Compound & Symmetry & Case & Functional & Result \\
\hline
Sb$_2$Te$_3$ & - & Te recoil, tetradymite structure, 3 bonded Sb neighbours, 140-atom simulation cell, 0 K, lattice from r2SCAN+rVV10, PKA velocity along [-1 0.34 0.66 -0.45], misaligned 100° from the nearest bond direction, straight-line closest approach 1.7 Å to the Te atom 3.5 Å downstream & r2SCAN molecular dynamics & farthest excursion of the struck atom (after a recoil of 6.91 eV) 2.77 Å; farthest excursion of the struck atom (after a recoil of 8.29 eV) 2.99 Å; farthest excursion of the struck atom (after a recoil of 9.95 eV) 3.13 Å; farthest excursion of the struck atom (after a recoil of 11.9 eV) 3.27 Å; farthest excursion of the struck atom (after a recoil of 14.3 eV) 3.56 Å; farthest excursion of the struck atom (after a recoil of 15.7 eV) 3.72 Å \\
AlN & P6$_3$mc & Al recoil, wurtzite, coordinated by 4 N, 192-atom supercell at 0 K, recoil direction about 3° from [000$\bar{1}$] and 69° from the direction to a bonded neighbor, impact parameter 0.2 Å with the N atom 3.1 Å ahead & r2SCAN molecular dynamics & farthest excursion of the struck atom (after a recoil of 35.7 eV) 2.02 Å; farthest excursion of the struck atom (after a recoil of 42.8 eV) 2.12 Å; farthest excursion of the struck atom (after a recoil of 51.4 eV) 2.23 Å; farthest excursion of the struck atom (after a recoil of 61.6 eV) 2.38 Å; farthest excursion of the struck atom (after a recoil of 74 eV) 2.55 Å; farthest excursion of the struck atom (after a recoil of 88.7 eV) 2.87 Å \\